DFT results

Within transition-state theory on HSE06-D3(BJ)//r²SCAN+rVV10, the reaction PH3(g) → PH2* + H* (dissociative adsorption) at the two atoms of one dimer (bare Si and bare Si) on clean Si(001)-2×1 at an in-plane strain of −3.0% (2.22 nm² cell) (remark: r2SCAN+rVV10 missed its lab check on barriers) is found to have a common logarithm of the barrier-crossing frequency per free site, in s⁻¹, from the gas at 1 Torr and 1000 °C of 4.6, a base-10 logarithm of the rate constant (s⁻¹) at 400 °C, with the adsorbed state as the initial state of 6.5, a base-10 logarithm of the rate constant (s⁻¹) at 600 °C, with the adsorbed state as the initial state of 7.9, a base-10 logarithm of the rate constant (s⁻¹) at 800 °C, with the adsorbed state as the initial state of 8.8 and a base-10 logarithm of the rate constant (s⁻¹) at 1000 °C, with the adsorbed state as the initial state of 9.4. Within transition-state theory on RPBE//r²SCAN+rVV10, the reaction O-SiPh(OMe)2* + H2O → O-Si(OH)(OMe)2* + C6H6 (co-reactant's ligand exchange; following O-H* + SiPh(OMe)3 → O-SiPh(OMe)2* + MeOH; the grafted Si is bonded to one O of the surface) on α-cristobalite SiO2(101) with 4.9 single silanols per nm² (1.63 nm² cell) (remark: r2SCAN+rVV10 missed its lab check on barriers) is found to have a common logarithm of the barrier-crossing frequency per free site, in s⁻¹, from the gas at 1 Torr and 100 °C of -24.9, a common logarithm of the barrier-crossing frequency per free site, in s⁻¹, from the gas at 1 Torr and 200 °C of -19.3, a common logarithm of the barrier-crossing frequency per free site, in s⁻¹, from the gas at 1 Torr and 300 °C of -15.7 and a common logarithm of the barrier-crossing frequency per free site, in s⁻¹, from the gas at 1 Torr and 400 °C of -13.1.